Simulation summary

β-N4Si3, Mg–Ti defect pair (Mg_Si–Ti_Si), charge -2, C1 symmetry, local vibrational mode: the highest of 4, mostly of atoms other than the defect's Mg by PBEsol at r2SCAN's lattice -> ν_harm 1188 cm^-1
clean (100) face of silicon with p(2×2)-ordered buckled dimers, band of the Si-N stretch of N bonded to two C and Si (mixed with the motion of the slab's own bonds; symmetric N-C stretch of CH3 bonded to N; one mode per cell) at the reacting site after the step SiMe3(NMe2) → SiMe3* + NMe2*, lateral cell size 1.2 nm² by r2SCAN+rVV10 (remark: the product may have lower forms) -> ν̃_harm 669 cm^-1, harmonic frequency with H replaced by D 625 cm^-1
4H-CSi [P6_3mc], C on the Si site, 4H polytype, charge 0, C3v symmetry, local vibrational mode: the highest of 3, mostly of atoms other than the defect's C, in a phonon gap by RPBE at r2SCAN's lattice (remark: its lab check passed, but had no case like this) -> ν_harm 722 cm^-1
α-cristobalite SiO2(101) slab bearing 4.9 single silanols (≡Si-OH) per square nanometer of surface, band of the Hf-O stretch of OH bonded to Hf (one mode per cell) at the reacting site before the step Hf-O-H* + SiH3(NiPr2) → Hf-O-SiH3* + HNiPr2 (earlier: HfCl4 binds at O-H and loses Cl as HCl, then H2O replaces the grafted group's Cl with OH, releasing HCl (three times)), lateral cell size 1.6 nm² by r2SCAN+rVV10 (remark: such values missed their lab check in r2SCAN+rVV10; less sure, as it couples to atoms that were held) -> ν̃_harm 702 cm^-1, harmonic frequency with H replaced by D 678 cm^-1
baddeleyite-type HfO2, C–C defect pair (C_O–C_O), charge -2, at a 4-fold site of O and a 3-fold site of O, C1 symmetry, local vibrational mode: the 2nd highest of 2 by HSE06 at r2SCAN's lattice (remark: its lab check passed, but had no case like this; may lie within the host's longitudinal optical band) -> ν_harm 837 cm^-1
sapphire (Al2O3), N–N defect pair (N_O–N_O), charge +2, C1 symmetry, local vibrational mode: the only one, mainly a stretch of N-N by HSE06 at r2SCAN's lattice (remark: its lab check passed, but had no case like this) -> ν_harm 1452 cm^-1
Ge(100)-(2×1) with 0.5 ML OH and 0.5 ML H (one of each on every dimer, OH all on one side of the row), band of the skeletal bend at Mo bonded to Cl and three O (mixed with the skeletal bend at Ge bonded to three Ge and O; the lower in wavenumber of 2 such; one mode per cell) at the reacting site after the step O-H* + MoO2Cl2 → O-MoO2Cl* + HCl, lateral cell size 1.3 nm² by r2SCAN+rVV10 (remark: the product may have lower forms) -> ν̃_harm 307 cm^-1, harmonic frequency with H replaced by D 307 cm^-1
gaseous SiFClI⁻, singlet, anion of: chlorofluoroiodosilyl radical by ωB97X-D3(BJ) -> harmonic vibrational frequency of mode 1 of 6 (ascending order) 108 cm^-1, harmonic vibrational frequency of mode 2 of 6 (ascending order) 159 cm^-1, harmonic vibrational frequency of mode 3 of 6 (ascending order) 246 cm^-1, harmonic vibrational frequency of mode 4 of 6 (ascending order) 306 cm^-1, harmonic vibrational frequency of mode 5 of 6 (ascending order) 419 cm^-1, harmonic vibrational frequency of mode 6 of 6 (ascending order) 753 cm^-1
zinc-blende InP [F-43m], C–S defect pair (C_P–S_P), charge 0, Cs symmetry, local vibrational mode: the 2nd highest of 3 by PBEsol at r2SCAN's lattice -> harmonic wavenumber for a supercell of 64 lattice sites with single-k-point sampling 515 cm^-1